DFT results

m-hafnium dioxide, complex of substitutional strontium on the hafnium site and substitutional tantalum on the hafnium site, charge 0, spin 1/2, about C1 symmetry, nucleus: Hf with 7 O at 2.03 to 2.23 Å, 3.09 Å from the atom with the most spin by HSE06 (remark: the isotropic part lacks core polarization) => hafnium-177 hyperfine interaction tensor eigenvalue closest to zero -6.73 MHz, principal component of A(¹⁷⁷Hf) with the second-largest magnitude -6.83 MHz, largest-magnitude principal value of the ¹⁷⁷Hf hyperfine tensor -7.76 MHz